Ca₂AgGa₃Al₄ in C222, No. 21 by HSE06 => density of states within about 0.4 eV of the Fermi level 0.226 states/eV per atom
NbNiGe in Pnma, No. 62 by SevenNet-0 (machine-learned potential) => volume 14.5 Å³ per atom